Within DFT-r2SCAN, triclinic AgSnF$_6$ (P$\bar{1}$) is found to have a density of 4.86 g/cm³, an energy above competing phases of -33 meV/atom and a cohesive energy of 3.60 eV/atom.

cotunnite-type barium hydride was studied in DFT-PBE, where its energy of formation equals -0.51 eV/atom. As measured, it has a formation enthalpy of -41 kcal/mol, or -0.593 eV/atom (orthorhombic).

Within DFT-r2SCAN, Na2MnWO6 (Fm-3m) is found to have an energy of formation of -2.18 eV/atom.

Within r2SCAN0, calcite-type magnesium carbonate is found to have a theoretical least direct gap of 9.05 eV, a density of 3.07 g/cm³ and an energy above competing phases of -162 meV/atom. Experiment gives MgCO3 (R-3c) a density of 3 g/cm³ (magnesite, specific gravity).